gas-phase reaction NHCHCHNH → NHCHCN + H2; PBE0-D3(BJ); imaginary frequency of the transition state (magnitude): 2192 cm⁻¹; carbon-hydrogen distance in the activated complex (bond being broken): 1.512 Å; nitrogen-hydrogen distance in the activated complex (bond being broken): 1.412 Å; H–H distance at the transition state (forming bond): 1.11 Å
alpha-alumina, Cuᵢ center, charge +2, spin 1/2, about Ci symmetry, nucleus: Cu with 6 O at 1.93 to 2.06 Å and 2 Al at 2.25 Å, part of the defect and with the most spin; HSE06 (remark: transition-metal guests' couplings missed their lab check; much of the isotropic part may be the PAW potential's error; the orbital term is left out, and may be large); smallest-magnitude principal value of the ⁶³Cu hyperfine tensor: 32.8 MHz; ⁶³Cu principal hyperfine coupling constant (intermediate in magnitude): -42.9 MHz; largest-magnitude principal ⁶³Cu HFCC: -843 MHz; ⁶³Cu Fermi contact term due to core polarisation: -213 MHz
SiF₄ on amorphous SiO₂ with 4.1 Si-CH₃ groups/nm², undissociated, 0.69 molecules/nm²; r²SCAN+rVV10 (remark: one small patch, and a learned potential made the glass); surface preparation energy (distortion to the adsorption geometry): 0.02 eV; adsorbate deformation energy: 0.01 eV; E_int between the deformed adsorbate and surface: -0.45 eV; nonlocal dispersion component of E_ads: -0.28 eV; ZPE change on adsorption: 0.02 eV; maximum harmonic frequency of the adsorbate: 1033 cm⁻¹
the reaction CH2C(C)C(C)CH2O* → CH2C(C)C(C)CH2* + O* on Ru(0001) precovered with 11.8 O per nm², 1.02 nm² cell; r²SCAN+rVV10//rev-vdW-DF2 (remark: not checked against measurements); reaction energy relative to isolated adsorbed species, without coadsorbate interactions: -0.78 eV
Br* on Mo(110) with 3.6 pre-adsorbed Br* per nm², 1.12 nm² surface supercell; rev-vdW-DF2; minimum adsorbate–surface Br–Mo distance: 2.63 Å
[ZnCl(H₂O)₅]+ (solvent: water), S = 0 state in an octahedral environment; ωB97M-V/SMD//B3LYP-D4 with 12 explicit outer waters; summed IAO partial charge of the outer waters: 0.30 e
O-site N dopant in amorphous InGaZnO (In/Ga/Zn = 1/4/1), site-averaged; r²SCAN (remark: a learned potential made the glass; not checked against measurements, and a related check on crystals missed; a single hole may be bound too weakly); correlation energy U including structural relaxation: 0.31 eV
the gas-phase dissociation TiCl(NMe2)⁺ → Ti(NMe2)⁺ + Cl; ωB97M-V//ωB97X-D3(BJ) (remark: not checked against measurements); ΔE_diss(0 K): 4.26 eV
amorphous InGaZnO4, O atom (bonded to 2 Ga and 1 Zn; 3.41 Å from the defect) at an O vacancy holding one H (charge -1; as H on metal; the missing O was bonded to 3 In and 1 Zn; nearest metals Zn at 1.5 Å, Zn at 1.7 Å, Zn at 1.8 Å, Zn at 2.4 Å and Zn at 3.2 Å); LAK on r²SCAN geometries (remark: such values missed their lab check; a learned potential made the glass; metals trap two of the electrons, and in HSE06 such forms are almost never as stable as charge +1; includes a lasting rearrangement of the glass); ¹⁷O quadrupolar coupling constant C_Q: 3.39 MHz
4H-silicon carbide, S(Si) center, 4H polytype, charge 0, on the Si site with 4 C at 1.88 to 1.89 Å, atom: C with 1 S at 1.80 Å and 3 Si at 1.87 to 1.95 Å, 1.8 Å from the defect; r²SCAN ΔSCF (remark: such values missed their lab check); C 1s BE shift referenced to the same crystallographic site in the pristine host: 1.27 eV; C 1s BE shift referenced to the mean over C sites in the pristine host: 1.25 eV; initial-state term of ΔE_B(C 1s) (defective minus perfect crystal, same site): 1.42 eV; screening contribution to the C 1s binding-energy shift with respect to the corresponding site in the pristine crystal: -0.15 eV
an adlayer of atomic F on Rh(211), 1.07 nm² cell; rev-vdW-DF2; ΔE_f per adsorbate at 0.9 nm^-2 vs. F₂(g), mean: -3.13 eV; ΔE_f per adsorbate at 3.7 nm^-2 vs. F₂(g), mean: -2.99 eV; ΔE_f per adsorbate at 5.6 nm^-2 vs. F₂(g), mean: -2.83 eV; ΔE_f per adsorbate at 7.5 nm^-2 vs. F₂(g), mean: -2.73 eV; ΔE_f per adsorbate at 9.4 nm^-2 vs. F₂(g), mean: -2.63 eV; ΔE_f per adsorbate at 13.1 nm^-2 vs. F₂(g), mean: -2.43 eV
Ti_Ni at the (110) twin boundary of MnP-type NiSi, areal solute density 1/0.68 nm⁻²; RPBE (remark: not checked against measurements; the fracture surfaces are metastable); solute-induced change in the work of separation per solute atom in the Rice-Wang model, lowest-energy site on either fracture surface (negative = embrittling): -0.39 eV
CH₃C(CH)N* dissociation into CH₃CN* and CH* on W(110); harmonic transition-state theory on RPBE//rev-vdW-DF2; log₁₀ of the forward rate constant k_f (s⁻¹) at 200 °C: 6.3; log₁₀ of the forward rate constant k_f (s⁻¹) at 300 °C: 7.6; log₁₀ of the forward rate constant k_f (s⁻¹) at 400 °C: 8.4; log10 of the reverse rate coefficient in s⁻¹ per surface site at 300 °C, for unit coverages of the reacting species: -2.1
disordered RuO₂ layer on Ru(0001), with 3.8 OH per nm² (a model of ruthenium's native oxide), reaction OH* + BuPO3H2 → O2P(OH)Bu* + H2O (BuPO3H2 = butylphosphonic acid), 1.57 nm² surface unit cell; RPBE//r²SCAN+rVV10 (remark: not checked against measurements; its electronic state is in doubt; one patch of a glass that a learned potential made; the path is probably at a poor site); energy change of reaction from isolated reactants to adsorbed products: 0.22 eV; ΔE, separated reactants → separated products: 0.65 eV; energy required to desorb the gaseous product: 0.43 eV
dissociative attachment of a free electron to HfCl₃(OCH₂CF₃) (gas phase, products HfCl₂(OCH₂CF₃)⁻ and Cl); PBE0-D3(BJ)//ωB97X-D3(BJ) (remark: not checked against measurements); 0 K thermochemical threshold energy: 4.14 eV
SiCl-covered Si-terminated Mo₃Si(110), 1.35 nm² surface supercell; r²SCAN+rVV10//rev-vdW-DF2 (remark: not checked against measurements; at best metastable in rev-vdW-DF2; lies above a mixture of thinner and denser layers in rev-vdW-DF2); ΔE_f per adsorbate at θ = 10.3 nm⁻² (ref. SiH₄(g), HCl(g), H₂(g)): -1.09 eV; ΔE_f per adsorbate at θ = 11.1 nm⁻² (ref. SiH₄(g), HCl(g), H₂(g)): -0.93 eV